We ran HISS on the (11-20) surface of Mo4GaGeC2 [P-6m2] (7.7 Å film) and found that its average DOS within approximately ±0.2 eV of the Fermi level is 0.371 states/eV per atom.

When Ga5NAs4 [Imm2, orthorhombic] is calculated with BEEF-vdW, the average DOS within approximately ±0.2 eV of the Fermi level is 0.017 states/eV per atom.

When the (100) face of InGa2Sn [P4/nmm, tetragonal] (9.8 Å thick layer) is calculated with HSE06, the average DOS within approximately ±0.2 eV of the Fermi level is 0.410 states/eV per atom.

When the (10-10) face of Ca2Ag6Zn [P-3m1, trigonal] (10.1 Å thick layer) is calculated with r2SCAN+D3(BJ)-ATM (remark: doubtful), the average DOS within approximately ±0.2 eV of the Fermi level is 0.391 states/eV per atom.

When the (100) face of SnTe3 [P4/nmm, tetragonal] (8.8 Å thick layer) is calculated with r2SCAN (remark: doubtful), the average DOS within approximately ±0.2 eV of the Fermi level is 0.423 states/eV per atom.

When HfSi2 (hafnium disilicide) [P6222, hexagonal] is calculated with r2SCAN, the average DOS within approximately ±0.2 eV of the Fermi level is 0.329 states/eV per atom.

We ran HSE12s on a film with its surfaces parallel to the (100) planes of CeCu2Si2 (~8 Å thick) and found that its average DOS within approximately ±0.2 eV of the Fermi level is 0.579 states/eV per atom.

When the (100) face of YPd7Si2 [I4/mmm, tetragonal] (8.0 Å thick layer) is calculated with PBEsol, the average DOS within approximately ±0.2 eV of the Fermi level is 0.444 states/eV per atom.